Task: estimate the PBEsol on r2SCAN geometries result for an extra Ag atom in amorphous ZrSiO4 (charge -1, Fermi level at mid-gap, mean over cells' lowest sites) (remark: not checked against measurements; a learned potential made the glass).
Answer: solution energy (against bulk Ag) 3.37 eV and solution energy (against a free Ag atom) 0.28 eV

Q: What does PBEsol on HSE06 geometries give for La on Hf's site next to Ta on Hf's site in monoclinic HfO2 (P21/c) (charge -1, spin 1/2, about C1 symmetry, nucleus: Hf with 7 O at 2.05 to 2.23 Å, 3.39 Å from the atom with the most spin)?
A: The net spin on the atom (in its Voronoi cell) is 0.012 electrons.

Q: What does DD-PBE0 on HSE06 geometries give for the point defect Hg$_\text{Sn}$ in rutile stannic oxide (P4$_2$/mnm) (charge +1, spin 1/2, about C2h symmetry, nucleus: Sn with 6 O at 2.04 to 2.13 Å, 3.88 Å from the atom with the most spin, mean of 2 alike)?
A: The net spin on the atom (in its Voronoi cell) is 0.000 electrons.

Q: What does r2SCAN ΔSCF on r2SCAN+rVV10 geometries give for an F atom (in F4W; bonded to W, and to Zn of the surface) of the adsorbed product of the step WF5* → WF4* + F* (earlier: WF6 dissociates at its bond to F) on bare wurtzite ZnO(10-10) (coverage 0.75 per nm²) (remark: not checked against measurements; the product may have lower forms; less sure, as electrons probably drifted into a level that the hole pulls down)?
A: The core-level F 1s binding-energy shift (relative to F bonded to W in gaseous WF6) is -3.16 eV and the final-state (screening) part of the F 1s shift (relative to F bonded to W in gaseous WF6) is -1.24 eV.

Task: estimate the PBEsol on HSE06 geometries result for the V$_\text{O}$–Ti$_\text{Mg}$ pair in MgO (magnesia) (charge +1, spin 1/2, about C2v symmetry, nucleus: Mg with 5 O at 2.06 to 2.10 Å, 4.23 Å from the atom with the most spin).
Answer: quadrupole coupling eQVzz/h of ²⁵Mg 3.39 MHz and net spin on the atom (in its Voronoi cell) -0.013 electrons

Q: What does r2SCAN+rVV10 give for the H-decorated V_S near the interface between amorphous Al$_2$O$_3$ and monolayer MoS$_2$ (within 1L MoS$_2$, 1.5 Å away from interface no. 1) (remark: one site in one model; the same calculation in HSE06 missed its lab check)?
A: The transition level above valence band of monolayer MoS2 (0/-1) is 1.16 eV.

Task: estimate the r2SCAN-D4//ωB97X-D3(BJ) result for the gas-phase protolysis SiI(CH3)3 + HI → SiI2(CH3)2 + CH4 (remark: the same calculation in ωB97M-V missed its lab check on activation energies).
Answer: activation enthalpy at 298 K (from separated reactants, singlet path) 136.6 kJ/mol

Q: What does r2SCAN ΔSCF on r2SCAN+rVV10 geometries give for a C atom (bonded to 2 H, N and C; C-N 1.47 Å, C-C 1.52 Å; one of 2 alike) of intact adsorbed SiH2(NEt2)2 on Ru(0001), with a quarter layer of O in hcp hollows (2×2) (coverage 0.57 per nm²) (remark: its lab check passed, but had no case like this; partly dissociated, with a bond stretched by over 18%; at best metastable, as a reacted form is lower; a bond of the surface opens)?
A: The core-level C 1s binding energy (from the Fermi level, calibrated to one measured line) is 285.46 eV.

Q: What does r2SCAN on HSE06 geometries give for the Si$_\text{Ga}$–N$_\text{As}$ pair in GaAs (gallium(III) arsenide) (charge 0, spin 1/2, about Cs symmetry, nucleus: Ga with 1 N at 2.16 Å and 3 As at 2.50 to 2.51 Å, 3.34 Å from the atom with the most spin, mean of 2 alike) (remark: this charge is never the stable one; probably depends on the cell's size)?
A: The net spin on the atom (in its Voronoi cell) is 0.067 electrons.

Q: What does r2SCAN+rVV10 give for a C atom (bonded to 3 H and N; one of 8 alike) of intact adsorbed Hf(NMe2)4 on adsorbate-free Pd(111) (areal coverage of 0.95 per square nanometer)?
A: The shortest bond length C-H is 1.09 Å, the longest bond length C-H is 1.10 Å, the bond length C-N is 1.47 Å and the height above the adsorbate-free surface's top heavy atom is 2.8 Å.

Task: estimate the harmonic transition-state theory on optB88-vdW//rev-vdW-DF2 result for ZnF$_2$(ads) → ZnF(ads) + F(ads) on the Pt(111) surface (remark: the same calculation in rev-vdW-DF2 missed its lab check on barriers).
Answer: log10 of the forward rate constant in s⁻¹ (200 °C) 8.9, log10 of the forward rate constant in s⁻¹ (300 °C) 9.5, log10 of the forward rate constant in s⁻¹ (400 °C) 9.9, log10 of the backward rate constant in s⁻¹ (300 °C, per site at unit coverages) 11.1 and log10 of the reaction probability per collision from the gas (300 °C) 0.0

Q: What does DFT-r2SCAN give for Pt$_2$Si (diplatinum silicide) (I4/mmm) (under [001] uniaxial tensile stress) (remark: not checked against measurements; in r2SCAN an instability sets in before the peak)?
A: The engineering tensile strain at the peak stress is 40 %.

Q: What does harmonic transition-state theory on RPBE//rev-vdW-DF2 give for the reaction Ni(CH2CHCH2)(Cp)* → Ni(CH2CHCH2)* + (Cp)* on Al/Ni-terminated NiAl(110) precovered with 2.1 CH3CH(CH2)CH3 per nm² (0.94 nm² of surface per periodic cell) (remark: DFT didn't follow the whole path; may be too fast, as any rise to the separated fragments isn't counted)?
A: The log10 of the reaction probability per collision from the gas (300 °C, if the layer doesn't block it) is -22.3.

Q: What does r2SCAN on HSE06 geometries give for the point defect Au$_\text{Ga}$ in InGaZnO$_4$ (IGZO) (P2/m) (Ga and Zn ordered in rows, charge -1, spin 1/2, about Cs symmetry, nucleus: O with 1 Au at 2.07 Å and 3 In at 2.17 to 2.21 Å, 2.07 Å from the atom with the most spin) (remark: in a test radical the isotropic part was over 25% off the all-electron value)?
A: The isotropic ¹⁷O hyperfine coupling a is -39.3 MHz and the axial ¹⁷O hyperfine coupling b (A∥ = a + 2b) is -12.4 MHz.

Task: estimate the DFT-PBEsol result for the band of the twist of CH2 bonded to C and O (the lower in wavenumber of 2 such; one mode per cell) at the reacting site after the step O-HfCl3* + glycol → O-HfCl2(OCH2CH2OH)* + HCl (earlier: HfCl4 binds at O-H and loses Cl as HCl) on (101) surface of α-cristobalite SiO$_2$ with 4.9 Q³ silanols/nm² (cell covering 1.6 square nanometres) (remark: not checked against measurements; another conformer than in r2SCAN+rVV10; the product may have lower forms).
Answer: infrared intensity (per cell, field normal to the surface) 0.2 km/mol

Task: estimate the HSE06 (relaxed in HSE06) result for interstitial hydrogen in amorphous indium germanium oxide (In:Ge = 5:1) (remark: a learned potential made the glass; not checked against measurements; the RPA puts such levels lower in energy; some of its traps are shallow in r2SCAN, and may ionise in a larger cell).
Answer: standard deviation over samples of the transition level (+1/-1, between each charge's most stable site) 0.18 eV

Task: estimate the r2SCAN ΔSCF on HSE06 geometries result for a Si atom (bonded to 2 Si at 2.35 to 2.48 Å and 1 Ge at 2.40 Å; 2.1 Å from the defect's centre; 6.3 Å into the Si0.5Ge0.5 from the interface) at a Ge vacancy (charge 0; 4.9 Å into the Si0.5Ge0.5 from the interface) in a stack of coherent epitaxial Si$_{0.5}$Ge$_{0.5}$ film on Si(001) (remark: atoms' shifts narrowly missed their lab check; one small model of the interface; the frozen core made Si's shifts 12% too large in test molecules).
Answer: core-level Si 2p binding-energy shift (relative to the mean line inside the Si0.5Ge0.5 without the defect) -0.08 eV

Q: What does PBEsol ΔSCF on r2SCAN geometries give for the Ge$_\text{Ga}$–As$_\text{N}$ pair in GaN (gallium(III) nitride) (charge +1, atom: Ge with 3 N at 1.88 Å and 1 As at 2.24 Å, part of the defect) (remark: such values missed their lab check)?
A: The core-level Ge 2p binding-energy shift (relative to Ge on Ga's site at charge +1) is -0.35 eV.

Task: estimate the optB88-vdW//rev-vdW-DF2 result for Ir(C2H4)2Cp adsorbed on Ir(111) precovered with 5.6 CO per nm² (1.61 nm² of surface per periodic cell) (remark: the same calculation in rev-vdW-DF2 missed its lab check on clean surfaces).
Answer: formation energy (against Ir(C2H4)2Cp(g)) -1.13 eV and change in adsorption energy from the clean surface (positive if weaker) -0.01 eV

Task: estimate the r2SCAN-D4/SMD//B3LYP-D4 result for In–As bond cleavage in In(OH)$_2$(H$_2$O)-AsH$_2$ (a cluster model of InAs) by HF in aqueous solution (with 4 more explicit water molecules and 1 mol dm⁻³ etchant, entering group attaches to the metal first, not the most favourable route found) (remark: this method missed its lab check; the metal has fewer neighbors than in many solids, so may react far more easily than its film; the metal may hold too few waters; ωB97M-V's barriers on metals are below measured ones).
Answer: Gibbs energy barrier at 25 °C (largest rise from the reactants or any minimum reached first) 86.9 kJ/mol

Task: estimate the r2SCAN molecular dynamics result for one impact of a neutral 25 eV Xe atom on Si(100)-2×1 fully covered by H-Si-Si-H dimers (normal incidence, b = 1.92 Å and 0.14 Å to Si atoms at 1.2 Å and 2.5 Å below the top respectively, T$_s$ = 0 K, depth counted from the highest atom of the host, positive below) (remark: one trajectory, not a mean).
Answer: depth of the projectile (at 1.3 fs) -3.42 Å, depth of the projectile (at 11.6 fs) -2.80 Å, depth of the projectile (at 22.3 fs) -2.15 Å, depth of the projectile (at 33.1 fs) -1.50 Å, depth of the projectile (at 44.1 fs) -0.85 Å and depth of the projectile (at 55.1 fs) -0.23 Å

Task: estimate the r2SCAN+rVV10 result for polar orthorhombic (Pca21) Hf0.5Zr0.5O2 with Sr on 3.12% of the cation sites and compensating vacancies on 1.56% of the O sites (clamped to the polar phase's (001) plane at +2% biaxial strain, in its own lowest orientation, one quasi-random Zr16Hf15SrO63 cell).
Answer: volume per cation site 34.47 Å³ and mean in-plane stress (positive if tensile) 5.6 GPa

Q: What does r2SCAN with semicore states give for an O atom (bonded to 2 In and 1 Zn at 1.93 to 2.11 Å) in amorphous In-Ga-Zn oxide (In:Ga:Zn = 2:1:2) (defect-free, quenched sample 6) (remark: such values missed their lab check; a learned potential made the glass)?
A: The quadrupole coupling C_Q of ¹⁷O is 6.02 MHz.

Q: What does DFT-HSE06 give for the point defect Os$_\text{Al}$ in alpha-aluminum oxide (charge +2, spin 3/2, about C3 symmetry, nucleus: O with 3 Al at 1.90 to 2.07 Å and 1 Os at 1.91 Å, 1.91 Å from the atom with the most spin, mean of 3 alike)?
A: The principal ¹⁷O hyperfine value (smallest in size) is 5.87 MHz, the principal ¹⁷O hyperfine value (middle in size) is -6.33 MHz, the principal ¹⁷O hyperfine value (largest in size) is -12.6 MHz and the core-polarization part of the isotropic ¹⁷O hyperfine coupling is 7.05 MHz.